Relaxed structures from a DFT study of a free-standing (101) film of 6 cation layers cut from tetragonal (P42/nmc) HfO2; indexed on a 3.6 × 3.6 × 5.2 Å cell, with 2 H2O taken up on each face, doped with 2 Al for Hf and 1 O vacancy per 45 Å² cell

They can include metastable forms, forms that only their symmetry keeps from distorting, and reference structures, such as a clean host or a free molecule. Many lattices were held, and may come from another functional. Learned potentials proposed many of the starting structures, and made any amorphous part.

A film (2 Al, 8 H, 22 Hf and 51 O atoms), relaxed in r2SCAN+rVV10:
83
Lattice="7.1306 0 0 3.5653 6.2695 0 0 0 33.7" pbc="T T F"
H 1.776 1.381 7
H 5.025 0.313 7.317
O 5.7 0.826 7.772
O 2.156 1.726 7.81
H 10.532 6.217 8.043
H 1.888 3.138 8.224
O 4.151 5.755 8.539
O 8.902 3.974 8.811
O 5.217 3.332 9.136
O 7.204 6.11 9.26
Hf 1.787 0.86 9.628
Hf 5.175 1.268 9.681
Hf 6.993 4.122 9.71
O 7.202 1.949 9.825
Hf 3.561 4.289 9.918
O 3.284 2.188 10.351
O 5.318 5.321 10.738
O 9.439 5.814 10.733
O 7.568 3.908 11.606
O 5.326 1.872 11.908
O 1.552 1.32 12.072
O 3.592 4.132 12.09
Hf 3.385 2.129 12.583
Hf 8.857 5.266 12.61
Hf 5.135 5.545 12.771
O 7.114 6.262 12.802
Hf 7.038 2.319 12.851
O 6.872 0.138 13.389
O 8.901 3.406 13.672
O 5.796 3.851 13.731
O 3.971 1.961 14.565
O 5.302 6.152 14.923
O 7.13 2.166 15.005
O 8.659 5.639 15.037
Hf 6.919 0.188 15.587
Hf 5.246 3.3 15.62
Hf 8.675 3.573 15.688
Hf 3.465 0.374 15.82
O 3.507 4.313 15.861
O 6.884 4.408 16.363
O 5.317 1.467 16.642
O 2.184 1.877 16.66
O 0.268 0.069 17.579
O 3.577 0.186 17.928
O 5.092 3.686 18.017
O 8.839 4.009 18.01
Hf 1.7 1.48 18.581
Hf 6.899 4.496 18.597
Hf 5.151 1.548 18.682
Hf 3.446 4.693 18.765
O 7.043 2.343 18.911
O 3.417 2.375 19.383
O 5.282 5.876 19.491
O 9.177 6.085 19.68
O 6.983 4.374 20.655
O 3.629 4.478 20.848
O 1.625 1.799 21.016
O 5.324 1.898 21.16
Hf 5.329 5.712 21.466
Hf 3.398 2.605 21.674
Hf 9.005 5.933 21.728
Hf 7.089 2.696 21.908
O 3.477 0.296 22.156
O 7.264 0.345 22.347
O 8.836 4.015 22.491
O 5.463 4.035 22.712
O 3.29 2.335 23.732
O 5.342 0.491 23.758
Al 3.575 0.521 24.032
O 7.307 2.433 23.958
Al 7.106 0.553 24.279
O 1.82 0.15 24.408
Hf 8.976 3.703 24.597
Hf 5.447 4.338 24.675
O 3.458 4.95 24.799
O 7.362 5.037 24.882
O 6.773 1.014 26.14
H 6.097 1.795 26.234
O 5.194 2.998 26.196
O 2.08 2.815 26.351
H 4.293 2.86 26.531
H 6.43 0.252 26.62
H 1.553 2.09 26.7

A film (2 Al, 8 H, 22 Hf and 51 O atoms), relaxed in r2SCAN+rVV10:
83
Lattice="7.1306 0 0 3.5653 6.2695 0 0 0 33.5" pbc="T T F"
H 1.844 1.462 6.99
H 5.077 0.383 7.31
O 5.752 0.898 7.761
O 2.219 1.806 7.803
H 7.021 0.024 8.032
H 1.945 3.217 8.217
O 4.205 5.832 8.529
O 8.957 4.053 8.804
O 5.267 3.407 9.123
O 7.258 6.186 9.251
Hf 1.841 0.936 9.618
Hf 5.23 1.344 9.67
Hf 7.044 4.197 9.698
O 7.255 2.028 9.802
Hf 3.616 4.367 9.91
O 3.338 2.265 10.345
O 5.373 5.393 10.725
O 9.499 5.896 10.729
O 7.626 3.979 11.592
O 5.384 1.967 11.897
O 1.597 1.393 12.047
O 3.649 4.211 12.085
Hf 3.434 2.202 12.564
Hf 8.909 5.333 12.603
O 3.606 0.072 12.753
Hf 7.096 2.397 12.843
Hf 5.19 5.624 12.757
O 6.92 0.219 13.383
O 8.958 3.466 13.658
O 5.864 3.939 13.731
O 4.041 2.011 14.552
O 1.805 0.03 14.878
O 7.184 2.247 15.012
O 8.691 5.713 15.008
Hf 6.97 0.248 15.56
Hf 5.301 3.343 15.597
Hf 8.727 3.661 15.683
O 3.582 4.392 15.741
Hf 3.511 0.459 15.819
O 6.898 4.514 16.345
O 5.393 1.493 16.648
O 2.257 1.989 16.697
O 0.467 0.059 17.531
O 8.906 4.309 17.836
O 3.588 0.294 17.978
O 5.121 3.751 17.987
Hf 6.964 4.562 18.531
Hf 1.722 1.408 18.574
Hf 5.136 1.7 18.679
O 7.12 2.426 18.807
Hf 3.477 4.757 18.77
O 3.328 2.555 19.317
O 5.366 5.825 19.62
O 9.334 6.261 19.614
O 7.559 4.418 20.518
O 5.278 2.177 20.876
O 3.507 4.593 20.922
O 1.622 1.827 21.04
Hf 8.827 5.767 21.524
Hf 3.415 2.66 21.581
Hf 5.113 5.974 21.634
Hf 7.024 2.789 21.773
O 3.491 0.407 22.075
O 6.923 0.586 22.188
O 5.658 4.223 22.472
O 8.836 3.967 22.706
O 3.922 2.482 23.554
O 6.86 2.495 23.826
O 1.518 0.023 23.9
O 5.362 0.018 24.005
Al 7.002 0.775 24.19
Hf 3.401 0.66 24.399
Al 8.764 4.529 24.39
Hf 5.323 3.819 24.514
O 7.116 4.865 24.975
O 3.23 4.406 25.216
H 3.317 5.222 25.798
O 7.051 0.625 25.981
O 2.676 1.436 26.048
O 5.246 2.616 26.062
H 5.913 1.936 26.304
H 0.779 0.887 26.352
H 3.264 2.053 26.51

A film (2 Al, 8 H, 22 Hf and 51 O atoms), relaxed in r2SCAN+rVV10:
83
Lattice="7.1306 0 0 3.5653 6.2695 0 0 0 33.8" pbc="T T F"
H 1.039 1.521 7.003
H 5.055 0.626 7.344
O 1.661 1.795 7.68
O 5.741 1.039 7.878
H 6.898 0.005 8.096
H 8.78 3.188 8.155
O 4.078 5.782 8.564
O 8.801 3.96 8.828
O 3.528 0.015 9.073
O 5.351 3.444 9.414
Hf 1.724 0.995 9.55
Hf 5.099 1.345 9.798
Hf 3.496 4.336 9.913
Hf 7.054 4.446 9.878
O 3.224 2.272 10.26
O 7.146 1.779 10.398
O 9.096 5.704 10.603
O 5.382 5.607 10.834
O 7.524 4.003 11.775
O 3.525 4.3 11.94
O 5.076 1.481 12.036
O 1.738 1.485 12.584
Hf 6.905 2.258 12.696
Hf 8.832 5.449 12.663
Hf 3.459 2.474 12.909
Hf 5.12 5.625 12.9
O 6.864 0.218 13.427
O 5.385 3.646 13.478
O 7.079 5.986 13.513
O 9.299 3.847 13.918
O 4.029 1.951 14.77
O 7.148 2.428 14.762
O 5.08 5.684 15.076
Hf 5.275 3.476 15.617
Hf 3.343 0.266 15.726
O 8.892 5.816 15.652
Hf 7.05 0.594 15.825
Hf 8.725 3.68 15.886
O 1.807 1.675 16.407
O 6.88 4.504 16.427
O 3.558 3.896 16.558
O 5.834 1.93 16.885
O 3.607 0.489 17.746
O 4.057 6.242 17.692
O 8.667 3.724 18.06
Hf 1.722 1.517 18.574
O 5.366 3.854 18.676
Hf 3.382 4.57 18.705
Hf 7.075 4.914 18.789
Hf 5.187 1.733 18.86
O 3.339 2.523 19.375
O 8.976 5.993 19.369
O 7.158 1.933 19.533
O 5.824 6.244 19.856
O 7.615 4.33 20.658
O 3.583 4.743 20.746
O 5.144 1.781 21.035
Hf 8.937 5.796 21.528
Hf 6.964 2.647 21.641
O 1.832 1.919 21.671
Hf 3.556 2.941 21.857
Hf 5.312 6.07 21.855
O 5.444 4.086 22.326
O 6.999 0.535 22.352
O 3.702 0.08 22.519
O 9.272 4.239 22.848
O 4.11 2.432 23.738
O 7.024 2.718 23.662
O 5.173 6.107 24.131
Al 7.419 1.083 24.331
Al 8.725 3.762 24.527
Hf 5.359 3.996 24.551
Hf 3.981 0.543 24.686
O 5.903 0.469 24.926
O 7.359 4.819 24.967
O 3.232 4.276 25.27
O 1.38 2.173 25.387
H 3.053 5.193 25.553
H 2.117 1.858 26.003
O 5.547 3.159 26.323
O 3.439 1.236 26.473
H 6.392 2.946 26.725
H 4.046 1.926 26.797

A film (2 Al, 8 H, 22 Hf and 51 O atoms), relaxed in r2SCAN+rVV10:
83
Lattice="7.1306 0 0 3.5653 6.2695 0 0 0 33.7" pbc="T T F"
H 1.85 1.491 6.984
H 5.079 0.406 7.303
O 5.753 0.923 7.753
O 2.223 1.836 7.797
H 7.021 0.053 8.022
H 1.946 3.245 8.208
O 4.207 5.861 8.518
O 8.956 4.083 8.792
O 5.266 3.434 9.109
O 7.259 6.214 9.244
Hf 1.84 0.962 9.611
Hf 5.229 1.372 9.661
Hf 7.044 4.224 9.686
O 7.255 2.056 9.789
Hf 3.615 4.395 9.898
O 3.337 2.294 10.335
O 5.374 5.416 10.714
O 9.502 5.924 10.72
O 7.629 4.004 11.58
O 5.384 1.998 11.884
O 1.596 1.417 12.03
O 3.649 4.238 12.076
Hf 3.433 2.227 12.549
Hf 8.909 5.357 12.592
O 3.606 0.098 12.738
Hf 5.19 5.649 12.745
Hf 7.097 2.422 12.83
O 6.92 0.247 13.37
O 8.959 3.485 13.645
O 5.869 3.967 13.72
O 4.046 2.034 14.536
O 1.805 0.059 14.862
O 7.185 2.272 15.001
O 8.689 5.734 14.986
Hf 6.968 0.27 15.542
Hf 5.301 3.364 15.582
Hf 8.73 3.683 15.669
O 3.584 4.417 15.711
Hf 3.512 0.482 15.801
O 6.9 4.539 16.328
O 5.396 1.507 16.628
O 2.264 2.014 16.685
O 0.47 0.073 17.516
O 8.914 4.354 17.819
O 3.592 0.315 17.964
O 5.114 3.77 17.956
Hf 6.96 4.58 18.504
Hf 1.722 1.415 18.557
Hf 5.146 1.718 18.655
O 7.128 2.453 18.739
Hf 3.483 4.782 18.763
O 3.329 2.575 19.287
O 5.782 0.026 19.624
O 5.374 5.826 19.607
O 7.566 4.419 20.497
O 5.305 2.291 20.82
O 3.522 4.607 20.928
O 1.594 1.838 20.965
Hf 3.402 2.648 21.508
Hf 8.834 5.75 21.525
Hf 5.144 6.009 21.629
Hf 7.036 2.814 21.746
O 3.529 0.454 21.952
O 6.929 0.61 22.166
O 5.68 4.27 22.525
O 8.799 3.944 22.691
O 3.889 2.515 23.479
O 1.609 0.204 23.841
O 6.855 2.496 23.826
O 8.929 6.263 23.936
Al 7.029 0.762 24.114
Al 8.744 4.526 24.372
Hf 3.479 0.789 24.517
Hf 5.347 3.753 24.473
O 7.1 4.87 25.017
O 3.255 4.403 25.165
H 3.339 5.244 25.723
O 4.963 2.162 25.753
O 7.024 0.574 25.914
O 2.448 1.404 26.111
H 5.74 1.629 26.069
H 0.752 0.872 26.277
H 2.965 1.945 26.716

A film (2 Al, 8 H, 22 Hf and 51 O atoms), relaxed in r2SCAN+rVV10:
83
Lattice="7.1306 0 0 3.5653 6.2695 0 0 0 33.7" pbc="T T F"
H 1.875 1.315 6.988
H 5.103 0.234 7.312
O 5.779 0.75 7.761
O 2.246 1.66 7.802
H 10.611 6.148 8.031
H 1.971 3.072 8.216
O 4.231 5.686 8.528
O 8.983 3.908 8.802
O 5.292 3.261 9.12
O 7.285 6.04 9.251
Hf 1.867 0.789 9.616
Hf 5.256 1.199 9.67
Hf 7.07 4.051 9.697
O 7.282 1.882 9.799
Hf 3.641 4.221 9.909
O 3.364 2.12 10.344
O 5.399 5.246 10.724
O 9.526 5.75 10.73
O 7.655 3.831 11.591
O 5.411 1.824 11.895
O 1.622 1.247 12.044
O 3.675 4.065 12.086
Hf 3.46 2.055 12.562
Hf 8.935 5.185 12.603
O 7.197 6.195 12.747
Hf 7.123 2.25 12.842
Hf 5.216 5.48 12.755
O 6.945 0.074 13.383
O 8.983 3.317 13.66
O 5.892 3.795 13.728
O 4.07 1.862 14.548
O 5.397 6.159 14.872
O 7.209 2.102 15.015
O 8.715 5.567 15.008
Hf 6.996 0.101 15.558
Hf 5.326 3.195 15.587
Hf 8.752 3.514 15.686
O 3.608 4.246 15.734
Hf 3.534 0.313 15.823
O 6.92 4.371 16.342
O 5.414 1.345 16.647
O 2.296 1.85 16.703
O 4.083 6.173 17.521
O 8.933 4.175 17.841
O 3.612 0.15 17.987
O 5.138 3.608 17.976
Hf 6.981 4.415 18.524
Hf 1.742 1.263 18.586
Hf 5.15 1.575 18.669
O 7.136 2.279 18.748
Hf 3.517 4.612 18.76
O 3.347 2.412 19.336
O 9.377 6.131 19.583
O 5.384 5.698 19.65
O 7.55 4.236 20.502
O 5.306 2.077 20.886
O 3.532 4.452 20.918
O 1.601 1.695 21.022
Hf 8.854 5.578 21.428
Hf 3.419 2.52 21.609
Hf 5.099 5.898 21.687
Hf 7.028 2.644 21.839
O 3.575 0.254 22.03
O 6.85 0.416 22.265
O 5.636 4.122 22.5
O 8.843 3.824 22.632
O 3.856 2.283 23.635
O 1.721 0.491 23.712
Al 3.503 0.458 23.936
O 6.92 2.395 23.928
O 5.248 0.039 24.244
Al 7.074 0.518 24.206
Hf 5.276 3.695 24.501
Hf 8.767 4.23 24.612
O 3.638 4.9 24.676
O 6.866 5.001 24.84
O 7.108 0.951 26.114
O 1.987 3.115 26.213
H 6.307 1.591 26.308
O 5.27 2.66 26.272
H 1.428 2.364 26.448
H 7.022 0.161 26.658
H 4.418 2.547 26.712

A film (2 Al, 8 H, 22 Hf and 51 O atoms), relaxed in r2SCAN+rVV10:
83
Lattice="7.1306 0 0 3.5653 6.2695 0 0 0 33.8" pbc="T T F"
H 1.824 1.479 7
H 5.054 0.399 7.324
O 5.729 0.916 7.773
O 2.195 1.824 7.814
H 6.996 0.042 8.044
H 1.921 3.237 8.228
O 4.181 5.851 8.54
O 8.933 4.072 8.814
O 5.243 3.426 9.135
O 7.234 6.205 9.263
Hf 1.816 0.954 9.629
Hf 5.205 1.363 9.682
Hf 7.02 4.216 9.709
O 7.231 2.047 9.812
Hf 3.591 4.386 9.922
O 3.313 2.285 10.356
O 5.348 5.412 10.738
O 9.475 5.915 10.741
O 7.603 3.997 11.603
O 5.359 1.988 11.907
O 1.572 1.412 12.059
O 3.624 4.23 12.098
Hf 3.41 2.22 12.575
Hf 8.884 5.351 12.614
O 3.581 0.091 12.764
Hf 5.165 5.644 12.769
Hf 7.071 2.416 12.855
O 6.895 0.24 13.395
O 8.932 3.484 13.67
O 5.842 3.961 13.742
O 4.02 2.031 14.56
O 1.779 0.05 14.89
O 7.159 2.267 15.025
O 8.665 5.732 15.017
Hf 6.944 0.268 15.57
Hf 5.275 3.364 15.606
Hf 8.702 3.682 15.695
O 3.556 4.412 15.744
Hf 3.487 0.479 15.828
O 6.873 4.534 16.356
O 5.366 1.513 16.656
O 2.237 2.011 16.704
O 0.438 0.075 17.543
O 8.886 4.338 17.854
O 3.564 0.312 17.985
O 5.088 3.776 17.996
Hf 6.935 4.581 18.538
Hf 1.695 1.426 18.575
Hf 5.121 1.722 18.686
O 7.101 2.453 18.758
Hf 3.455 4.783 18.79
O 3.303 2.565 19.323
O 5.74 0.02 19.645
O 5.341 5.848 19.636
O 7.512 4.422 20.538
O 5.29 2.295 20.858
O 3.49 4.609 20.945
O 1.56 1.861 21.032
Hf 3.384 2.657 21.546
Hf 8.797 5.749 21.542
Hf 5.119 6.023 21.652
Hf 7.001 2.834 21.829
O 3.503 0.453 21.988
O 6.893 0.599 22.202
O 5.622 4.292 22.574
O 8.764 3.986 22.743
O 3.875 2.493 23.505
O 1.589 0.261 23.878
O 6.791 2.497 23.888
O 5.336 0.056 24.022
Al 6.997 0.766 24.097
Al 8.796 4.578 24.437
Hf 5.234 3.822 24.523
Hf 3.456 0.795 24.554
O 7.094 4.898 25.047
O 3.338 4.522 25.089
O 4.847 2.199 25.841
O 7.119 0.66 26.008
H 3.511 5.929 26.045
O 2.361 1.377 26.178
H 5.619 1.728 26.192
H 0.951 0.969 26.25
H 2.839 1.934 26.8

A film (2 Al, 8 H, 22 Hf and 51 O atoms), relaxed in r2SCAN+rVV10:
83
Lattice="7.1306 0 0 3.5653 6.2695 0 0 0 34.8" pbc="T T F"
H 1.12 1.424 6.999
H 4.997 0.547 7.369
O 1.678 1.729 7.716
O 5.681 0.969 7.898
H 10.423 6.215 8.118
H 8.768 3.139 8.19
O 4.038 5.731 8.59
O 8.77 3.908 8.861
O 7.06 6.197 9.141
O 5.304 3.379 9.412
Hf 1.691 0.929 9.583
Hf 5.064 1.28 9.82
Hf 7.009 4.339 9.902
Hf 3.471 4.278 9.952
O 3.196 2.207 10.275
O 7.116 1.772 10.393
O 9.106 5.661 10.648
O 5.301 5.526 10.857
O 7.464 3.966 11.813
O 3.485 4.204 11.986
O 5.059 1.445 12.068
O 1.699 1.429 12.575
Hf 6.882 2.204 12.739
Hf 8.804 5.39 12.689
Hf 5.095 5.563 12.922
Hf 3.425 2.386 12.951
O 6.844 0.146 13.435
O 5.363 3.598 13.535
O 7.048 5.983 13.521
O 9.224 3.771 13.941
O 3.969 1.917 14.832
O 7.108 2.324 14.805
O 5.06 5.658 15.118
Hf 5.246 3.429 15.653
O 8.864 5.78 15.65
Hf 3.324 0.205 15.777
Hf 7.023 0.526 15.88
Hf 8.717 3.637 15.913
O 6.875 4.426 16.398
O 1.791 1.643 16.476
O 3.533 3.922 16.582
O 5.773 1.88 16.937
O 3.565 0.338 17.802
O 3.983 6.244 17.782
O 8.643 3.743 18.127
Hf 1.712 1.489 18.601
O 5.369 3.867 18.697
Hf 3.38 4.516 18.771
Hf 5.232 1.723 18.915
Hf 7.075 4.867 18.915
O 3.377 2.45 19.202
O 8.982 6 19.503
O 7.183 2.032 19.604
O 5.749 6.242 19.944
O 3.467 4.515 20.816
O 7.501 4.416 20.877
O 5.149 1.958 21.13
Hf 9.049 5.767 21.601
O 1.896 2.038 21.72
Hf 7.017 2.628 21.735
Hf 5.429 6.19 21.936
O 7.094 0.54 22.204
Hf 3.609 2.935 22.22
O 3.817 0.243 22.56
O 5.321 4.26 22.649
O 9.424 4.384 23.105
O 6.938 2.708 23.752
O 4.098 2.373 24.129
O 1.909 0.324 24.237
Al 3.875 0.552 24.343
Hf 5.607 4.064 24.676
O 5.673 0.265 24.805
Al 9.119 4.65 24.862
Hf 7.43 1.275 25.101
O 7.321 5.096 25.056
O 1.698 2.985 25.635
O 3.767 4.643 25.588
H 2.558 2.673 25.934
O 6.15 2.752 26.227
H 3.897 5.289 26.334
H 6.748 3.195 26.84
O 0.735 0.516 26.943
H 7.586 0.832 27.801

A film (2 Al, 8 H, 22 Hf and 51 O atoms), relaxed in r2SCAN+rVV10:
83
Lattice="7.1306 0 0 3.5653 6.2695 0 0 0 33.7" pbc="T T F"
H 1.819 1.548 7.011
H 5.052 0.468 7.333
O 5.728 0.984 7.783
O 2.194 1.893 7.824
H 6.994 0.111 8.053
H 1.919 3.304 8.236
O 4.18 5.92 8.549
O 8.93 4.141 8.821
O 5.24 3.493 9.14
O 3.668 0.003 9.273
Hf 1.815 1.022 9.638
Hf 5.204 1.431 9.693
Hf 7.018 4.283 9.715
O 7.23 2.115 9.822
Hf 3.589 4.454 9.928
O 3.311 2.353 10.364
O 5.348 5.477 10.743
O 9.474 5.982 10.751
O 7.602 4.065 11.61
O 5.358 2.057 11.914
O 1.572 1.477 12.065
O 3.624 4.297 12.105
Hf 3.409 2.288 12.584
Hf 8.882 5.413 12.625
O 3.579 0.157 12.775
Hf 5.165 5.708 12.772
Hf 7.072 2.483 12.86
O 6.894 0.305 13.399
O 8.933 3.547 13.68
O 5.845 4.028 13.749
O 4.022 2.098 14.565
O 1.773 0.101 14.898
O 7.159 2.33 15.027
O 8.664 5.792 15.015
Hf 6.936 0.332 15.563
Hf 5.279 3.435 15.614
Hf 8.7 3.741 15.711
Hf 3.483 0.538 15.825
O 3.554 4.478 15.767
O 6.881 4.59 16.375
O 5.369 1.574 16.651
O 2.238 2.067 16.7
O 0.427 0.143 17.552
O 8.884 4.391 17.877
O 3.55 0.364 17.973
O 5.105 3.843 17.991
Hf 1.701 1.458 18.579
Hf 6.946 4.647 18.587
Hf 5.124 1.779 18.674
O 7.1 2.49 18.77
Hf 3.484 4.853 18.773
O 3.295 2.626 19.293
O 5.648 0.049 19.652
O 5.365 5.916 19.678
O 7.525 4.321 20.603
O 5.324 2.524 20.745
O 1.504 1.854 20.944
O 3.619 4.723 20.897
Al 7.018 2.677 21.302
Hf 3.387 2.7 21.416
Al 4.91 6.254 21.42
Hf 8.798 5.683 21.531
O 3.342 0.389 21.923
O 6.811 0.775 22.008
O 9.25 3.943 22.574
O 6.818 3.082 23.124
O 4.166 2.351 23.324
O 4.965 5.715 23.311
O 8.766 6.073 23.848
Hf 3.173 0.504 24.024
Hf 6.874 1.112 24.043
Hf 5.124 3.807 24.358
Hf 8.552 3.935 24.379
O 1.637 1.862 24.464
O 6.817 4.921 25.004
O 3.261 4.038 25.318
O 5.947 2.298 25.427
O 0.194 0.041 25.929
H 4.727 1.608 25.94
H 3.452 5.292 25.86
O 3.764 1.249 26.037
H 3.261 2.07 26.166
H 6.96 0.504 26.689

A film (2 Al, 8 H, 22 Hf and 51 O atoms), relaxed in r2SCAN+rVV10:
83
Lattice="7.1306 0 0 3.5653 6.2695 0 0 0 33.7" pbc="T T F"
H 1.783 1.588 6.983
H 5.016 0.508 7.307
O 5.694 1.02 7.758
O 2.163 1.928 7.794
H 6.961 0.145 8.024
H 9.017 3.34 8.21
O 4.146 5.954 8.52
O 8.898 4.175 8.796
O 5.208 3.528 9.119
O 3.636 0.038 9.248
Hf 1.783 1.057 9.607
Hf 5.173 1.464 9.669
Hf 6.986 4.317 9.694
O 7.199 2.149 9.795
Hf 3.555 4.49 9.902
O 3.279 2.387 10.338
O 5.315 5.513 10.713
O 9.441 6.016 10.729
O 7.568 4.1 11.588
O 5.326 2.091 11.892
O 1.538 1.511 12.034
O 3.591 4.331 12.079
Hf 3.374 2.322 12.552
Hf 8.851 5.45 12.609
Hf 5.129 5.744 12.74
O 3.548 0.193 12.754
Hf 7.041 2.514 12.839
O 6.864 0.34 13.377
O 8.902 3.578 13.652
O 5.807 4.061 13.719
O 3.972 2.14 14.545
O 1.744 0.141 14.852
O 7.126 2.364 15.009
O 8.641 5.831 15.001
Hf 6.924 0.358 15.562
Hf 5.252 3.471 15.579
Hf 8.686 3.762 15.689
O 3.531 4.513 15.748
Hf 3.431 0.58 15.788
O 6.856 4.64 16.32
O 5.336 1.589 16.606
O 2.201 2.095 16.708
O 0.459 0.202 17.529
O 8.825 4.38 17.839
O 5.119 3.862 17.933
O 3.487 0.398 17.988
Hf 6.916 4.703 18.505
Hf 5.056 1.786 18.578
Hf 1.679 1.473 18.658
Hf 3.429 4.835 18.794
O 6.991 2.528 19.021
O 3.352 2.683 19.193
O 5.804 0.133 19.455
O 5.253 5.871 19.72
O 7.583 4.58 20.483
O 1.701 2.02 20.81
O 3.097 4.525 20.851
O 4.991 1.931 20.959
Al 3.307 2.774 21.191
Hf 6.929 2.76 21.204
Hf 8.813 6.021 21.39
Al 5.233 5.984 21.541
O 7.17 0.603 21.985
O 5.476 4.224 22
O 3.31 0.306 22.134
O 3.153 2.896 23.053
O 7.338 2.918 23.199
O 9.043 5.593 23.475
O 5.145 5.897 23.917
Hf 5.321 3.844 23.963
Hf 7.091 0.931 24.118
Hf 3.296 0.978 24.107
O 5.214 1.823 24.22
Hf 8.884 3.793 24.355
O 1.659 1.852 24.998
O 3.63 4.023 25.321
O 6.964 4.162 25.271
H 3.598 4.894 25.81
H 7.024 5.062 25.763
O 3.818 0.233 25.923
O 6.675 0.188 26.007
H 4.748 0.33 26.192
H 7.191 0.581 26.717

A film (2 Al, 8 H, 22 Hf and 51 O atoms), relaxed in r2SCAN+rVV10:
83
Lattice="7.1306 0 0 3.5653 6.2695 0 0 0 33.8" pbc="T T F"
H 1.807 1.517 7.024
H 5.036 0.436 7.355
O 5.713 0.952 7.803
O 2.18 1.86 7.838
H 6.979 0.077 8.071
H 1.906 3.273 8.254
O 4.164 5.885 8.567
O 8.918 4.106 8.842
O 5.228 3.46 9.167
O 7.221 6.239 9.291
Hf 1.803 0.989 9.651
Hf 5.193 1.396 9.714
Hf 7.006 4.25 9.74
O 7.218 2.081 9.841
Hf 3.575 4.421 9.949
O 3.298 2.318 10.385
O 5.334 5.447 10.761
O 9.46 5.948 10.774
O 7.589 4.032 11.634
O 5.346 2.023 11.939
O 1.558 1.445 12.083
O 3.611 4.264 12.126
Hf 3.394 2.255 12.6
Hf 8.871 5.385 12.654
O 3.567 0.126 12.797
Hf 5.148 5.679 12.787
Hf 7.061 2.447 12.886
O 6.883 0.273 13.425
O 8.92 3.516 13.702
O 5.827 3.994 13.764
O 3.994 2.07 14.593
O 1.766 0.076 14.902
O 7.143 2.299 15.055
O 8.657 5.77 15.057
Hf 6.943 0.294 15.614
Hf 5.27 3.408 15.622
Hf 8.703 3.703 15.739
Hf 3.451 0.518 15.844
O 3.55 4.446 15.783
O 6.87 4.573 16.378
O 5.355 1.536 16.668
O 2.209 2.032 16.755
O 0.48 0.123 17.574
O 8.85 4.343 17.885
O 3.512 0.341 18.044
O 5.131 3.806 17.999
Hf 5.063 1.757 18.641
Hf 6.938 4.644 18.559
Hf 1.684 1.4 18.694
Hf 3.449 4.759 18.868
O 7.024 2.476 19.086
O 3.334 2.62 19.242
O 5.833 0.096 19.503
O 5.268 5.809 19.771
O 7.607 4.522 20.537
O 1.726 1.861 20.898
O 3.084 4.436 20.925
O 5.033 1.985 21.004
Al 3.302 2.689 21.328
Hf 6.948 2.75 21.293
Hf 8.883 5.984 21.407
Al 5.299 6.153 21.576
O 7.154 0.602 22.047
O 3.441 0.295 22.153
O 5.485 4.36 22.156
O 3.005 2.784 23.14
O 7.393 2.919 23.273
O 9.097 5.676 23.556
Hf 5.5 4.006 24.087
O 5.229 6.18 24.066
Hf 3.716 0.482 24.239
Hf 7.061 0.973 24.205
O 5.242 1.956 24.288
Hf 8.994 3.77 24.421
O 7.166 4.798 24.947
O 3.763 4.075 25.359
O 8.153 2.231 25.57
H 3.612 4.939 25.855
O 6.434 0.047 25.959
H 1.789 1.737 26.009
O 3.258 1.23 26.077
H 3.784 1.982 26.366
H 6.46 0.549 26.776

A film (2 Al, 8 H, 22 Hf and 51 O atoms), relaxed in r2SCAN+rVV10:
83
Lattice="7.1306 0 0 3.5653 6.2695 0 0 0 33.8" pbc="T T F"
H 1.717 1.504 6.98
H 4.954 0.427 7.294
O 5.63 0.939 7.747
O 2.096 1.847 7.791
H 6.899 0.064 8.017
H 8.952 3.256 8.205
O 4.083 5.873 8.515
O 8.833 4.092 8.791
O 5.144 3.446 9.11
O 7.136 6.226 9.238
Hf 1.717 0.975 9.606
Hf 5.107 1.383 9.657
Hf 6.921 4.237 9.686
O 7.132 2.068 9.79
Hf 3.491 4.407 9.895
O 3.215 2.305 10.332
O 5.251 5.432 10.71
O 9.376 5.935 10.717
O 7.502 4.02 11.581
O 5.259 2.001 11.885
O 1.476 1.431 12.029
O 3.525 4.249 12.068
Hf 3.31 2.241 12.546
Hf 8.789 5.375 12.594
O 3.483 0.112 12.748
Hf 5.067 5.659 12.74
Hf 6.973 2.433 12.829
O 6.804 0.256 13.368
O 8.837 3.503 13.645
O 5.733 3.972 13.713
O 3.906 2.053 14.546
O 1.685 0.06 14.852
O 7.052 2.283 14.994
O 8.581 5.758 14.992
Hf 6.859 0.284 15.559
Hf 5.189 3.377 15.586
Hf 8.621 3.691 15.67
O 3.468 4.423 15.748
Hf 3.381 0.502 15.787
O 6.788 4.567 16.299
O 5.277 1.518 16.638
O 2.081 1.991 16.68
O 0.346 0.106 17.529
O 8.762 4.382 17.804
O 5.089 3.769 17.943
O 3.452 0.324 18.014
Hf 6.864 4.611 18.486
Hf 1.642 1.37 18.607
Hf 4.996 1.732 18.66
Hf 3.351 4.753 18.796
O 7.074 2.454 19.101
O 3.213 2.665 19.051
O 5.727 0.057 19.599
O 5.125 5.763 19.642
O 7.233 4.619 20.528
O 5.022 2.29 20.757
O 1.962 1.719 20.959
O 2.972 4.412 21.007
Hf 6.943 2.714 21.286
Al 9.246 5.945 21.328
Al 3.401 2.74 21.412
Hf 5.815 5.944 21.558
O 7.011 0.686 22.018
O 4.149 0.155 22.16
O 5.56 4.08 22.359
O 3.322 2.562 23.221
O 7.713 2.9 23.206
O 5.585 6.253 23.744
O 9.505 5.746 23.955
Hf 7.386 1.007 24.132
Hf 4.109 0.501 24.252
Hf 5.712 3.947 24.318
Hf 2.175 3.759 24.404
O 5.62 1.945 24.587
O 7.408 4.802 24.97
O 3.993 4.087 25.367
O 1.385 2.253 25.553
H 2.18 1.745 25.952
H 3.847 5.349 26.014
O 3.506 1.091 26.13
O 0.127 0.104 26.158
H 4.045 1.793 26.509
H 0.729 0.456 26.82
